Calculated properties

Q: What does DFT-r2SCAN give for Pd$_{2}$RhSb$_{4}$ in C2/m?
A: The spectral reflectance R(λ) at 450 nm is 57 %, the spectral reflectance R(λ) at 550 nm is 58 %, the spectral reflectance R(λ) at 633 nm is 59 % and the spectral reflectance R(λ) at 650 nm is 60 %.

Task: estimate the DFT-r2SCAN result for O$_{3}$Rb$_{2}$Zn$_{2}$ in C2/m.
Answer: mean Bader charge on rubidium atoms 0.82 e, mean Bader charge on zinc atoms 1.20 e and mean Bader charge on oxygen atoms -1.34 e